Ca5Zn4V6O24 (#98) / r²SCAN+U / volume: 12 Å³/atom
In2AlO2 (#164) / r²SCAN, for the best-conducting or the mean polarisation / energy of the lowest plasmon for the best-conducting or the mean polarisation: 6.59 eV